First-principles data

In3AlAs4 (space group P-43m), Cr on Al's site, an ordered alloy | r2SCAN+rVV10 with HSE06 band edges (remark: this method missed its lab check on levels) | zero phonon line (electron capture at charge +1) 0.62 eV
magnesium monoxide (space group #225), interstitial Mn | DD-RSH-CAM (remark: a lower state may be missing; this method missed its lab check on levels) | zero phonon line (hole capture at charge +1) 5.57 eV | relaxation energy (hole capture at charge +1) 1.28 eV | mean phonon energy (hole capture at charge +1) 71 meV | lower bound on the Huang Rhys factor (hole capture at charge +1) 17.9 | classical barrier to nonradiative capture (hole capture at charge +1) 3.60 eV | emission peak if radiative (hole capture at charge +1) 4.29 eV
wurtzite GaN (space group P63mc), interstitial Co | HSE06 (remark: a lower state may be missing; this method missed its lab check on levels) | zero phonon line (electron capture at charge +2) 2.08 eV | relaxation energy (electron capture at charge +2) 0.65 eV | mean phonon energy (electron capture at charge +2) 71 meV | lower bound on the Huang Rhys factor (electron capture at charge +2) 9.1 | classical barrier to nonradiative capture (electron capture at charge +2) 0.79 eV | emission peak if radiative (electron capture at charge +2) 1.43 eV
zinc-blende gallium monoarsenide, Zr-for-Ga substitution | DD-RSH-CAM (remark: this method missed its lab check on levels) | zero phonon line (hole capture at charge 0) 1.10 eV | relaxation energy (hole capture at charge 0) 0.11 eV | emission peak if radiative (hole capture at charge 0) 0.99 eV | emission width at 300 K (hole capture at charge 0) 0.18 eV
beta-Si3N4 (space group P63/m), Li on Si's site | r2SCAN with HSE06 band edges (remark: an unsure finite-size correction) | zero phonon line (electron capture at charge -2) 3.33 eV | relaxation energy (electron capture at charge -2) 0.87 eV | mean phonon energy (electron capture at charge -2) 97 meV | lower bound on the Huang Rhys factor (electron capture at charge -2) 8.9 | classical barrier to nonradiative capture (electron capture at charge -2) 1.75 eV | emission width at 300 K (electron capture at charge -2) 0.70 eV
2H-tungsten(IV) sulfide (space group #194), Zr-for-W substitution | DD-RSH-CAM | zero phonon line (electron capture at charge -1) 0.84 eV | relaxation energy (electron capture at charge -1) 0.03 eV | emission peak if radiative (electron capture at charge -1) 0.80 eV | emission width at 300 K (electron capture at charge -1) 0.10 eV
yttrium aluminum nitride (YAl₃N₄) (space group #8), Sb-for-Al substitution, an ordered alloy, on the 2a site with 4 N neighbours at a mean 1.96 Å | r2SCAN with HSE06 band edges (remark: a charge may not be stable) | zero phonon line (hole capture at charge +1) 1.88 eV | relaxation energy (hole capture at charge +1) 1.19 eV | mean phonon energy (hole capture at charge +1) 47 meV | lower bound on the Huang Rhys factor (hole capture at charge +1) 25.3 | classical barrier to nonradiative capture (hole capture at charge +1) 0.10 eV | emission width at 300 K (hole capture at charge +1) 0.65 eV
hafnium zirconate (space group #2), F-for-O substitution, an ordered alloy, on the 2i site with 1 Hf + 2 Zr + 1 O neighbours at a mean 2.20 Å | DD-RSH-CAM (remark: this method missed its lab check on levels) | zero phonon line (hole capture at charge 0) 5.95 eV | relaxation energy (hole capture at charge 0) 0.91 eV | mean phonon energy (hole capture at charge 0) 72 meV | lower bound on the Huang Rhys factor (hole capture at charge 0) 12.5 | classical barrier to nonradiative capture (hole capture at charge 0) 7.02 eV | emission peak if radiative (hole capture at charge 0) 5.04 eV
zinc-blende indium monophosphide (space group #216), Sb-for-In substitution | DD-RSH-CAM | zero phonon line (hole capture at charge +1) 0.92 eV | relaxation energy (hole capture at charge +1) 0.31 eV | mean phonon energy (hole capture at charge +1) 32 meV | lower bound on the Huang Rhys factor (hole capture at charge +1) 9.6 | classical barrier to nonradiative capture (hole capture at charge +1) 0.31 eV | emission peak if radiative (hole capture at charge +1) 0.61 eV
gallium aluminum nitride (GaAl₇N₈) (space group #8), W-for-Ga substitution, an ordered alloy | DD-RSH-CAM | zero phonon line (electron capture at charge +2) 3.36 eV | relaxation energy (electron capture at charge +2) 0.81 eV | mean phonon energy (electron capture at charge +2) 97 meV | lower bound on the Huang Rhys factor (electron capture at charge +2) 8.4 | classical barrier to nonradiative capture (electron capture at charge +2) 1.99 eV | emission peak if radiative (electron capture at charge +2) 2.55 eV
monoclinic hafnium(IV) oxide, interstitial N | DD-RSH-CAM (remark: a lower state may be missing; a charge may not be stable; this method missed its lab check on levels) | zero phonon line (electron capture at charge 0) 3.41 eV | relaxation energy (electron capture at charge 0) 1.77 eV | emission peak if radiative (electron capture at charge 0) 1.64 eV | emission width at 300 K (electron capture at charge 0) 0.83 eV
corundum (aluminum(III) oxide), Rh-for-Al substitution | HSE06 | zero phonon line (hole capture at charge -1) 5.34 eV | relaxation energy (hole capture at charge -1) 1.52 eV | mean phonon energy (hole capture at charge -1) 79 meV | lower bound on the Huang Rhys factor (hole capture at charge -1) 19.2 | classical barrier to nonradiative capture (hole capture at charge -1) 2.42 eV | emission peak if radiative (hole capture at charge -1) 3.83 eV